Computed values

crystal & symmetry & system & method & remark & result & experiment \\
\hline
alpha-titanium & - & [0001]–[1-100] shear strain: +3.6% & DFT (r2SCAN) & - & lowest optical phonon at the zone centre (negative if imaginary) 143.4 cm⁻¹ & - \\
calcium difluoride & Fm-3m, No. 225 & under biaxial strain of +1% in the (001) plane & DFT (PBEsol) & - & mean electronic relative permittivity 2.272; long-wavelength refractive index (mean over directions) 1.508; birefringence (extraordinary less ordinary index) -0.007 & CaF2 (Fm-3m): size of the birefringence = 0.0025 (evaporated film, from columnar microstructure, optic axis normal to film); unstrained CaF2 (Fm-3m): electronic permittivity = 2.04; unstrained CaF2 (fluorite, Fm-3m): refractive index = 1.434 (visible light) \\
MgCd3O4 & P3m1 & +1% uniaxial strain along [0001] & AM05 & doubtful: the gap is so narrow that the bands may be crossed or inverted & calculated band gap 0.1 eV & - \\
CuNi4Co3 & P4mm, No. 99 & +1% axial strain in the [100] direction & DFT (PBE) & - & lattice constant c 14.12 Å; density 8.916 g/cm³; mean distance to the nearest neighbour 2.469 Å; shortest distance from Co to its first shell of neighbours 2.432 Å; longest distance from Co to its first shell of neighbours 2.569 Å; mean transverse strain -0.287 % & - \\
Tl3AsSe2S & Cm, No. 8 & +1.6% [001] uniaxial strain, lateral dimensions fixed & DFT (PBE) & - & mean distance to the nearest neighbour 2.639 Å; shortest distance from Tl to its first shell of neighbours 2.998 Å; longest distance from Tl to its first shell of neighbours 3.562 Å & - \\
MnZnTe2 & P-3m1, No. 164 & - & DFT (PBEsol) & not the ground state & net moment 1.1 μB/atom & - \\
TaSrSbO6 & F-43m, No. 216 & - & DFT (PBEsol) & - & volume 14 Å³/atom & - \\
In2CaP2 & P6_3/mmc, No. 194 & - & HSE06@PBE & - & calculated smallest direct gap 1.343 eV & - \\
SnAg & P6_3/mmc, No. 194 & - & PET-OMAD-S (machine-learned potential) & - & volume 22 Å³/atom & - \\
Ta5P6 & P63/mcm & - & PET-OMat-S (machine-learned potential) & - & volume 17 Å³/atom & - \\
LaRhGe3 & I4mm & - & DFT (PBEsol) & - & volume 19 Å³/atom & - \\
LiAgPtSn & F-43m & - & DFT-LDA & - & elastic constant C44 64.82 GPa; Poisson's ratio (Hill average) 0.409 & - \\
HfZr2O6 & C2 & on the lattice of HfTi2O6 & B3LYP & - & calculated smallest direct gap 6.670 eV & - \\
WVN2 & P-3m1, No. 164 & - & DFT (PBEsol) & - & density of states within about 0.2 eV of the Fermi level 0.481 states/eV per atom; mean Fermi velocity 5.087 10⁵ m/s; shear modulus (Hill average) 245.8 GPa; Young's modulus (Hill average) 606.8 GPa; elastic constant C11 631.2 GPa; elastic constant C12 249.8 GPa & - \\
zinc-blende aluminum monophosphide & F-43m, No. 216 & pressure: 3 GPa & GW (G0W0 from PBE) & - & calculated smallest direct gap 4.491 eV & AlP (zincblende, F-43m) at ambient pressure: smallest direct gap = 3.62 eV (298 K) \\
CsCrP2Se7 & C2 & - & MACE-MPA-0 (machine-learned potential) & - & volume 31 Å³/atom & - \\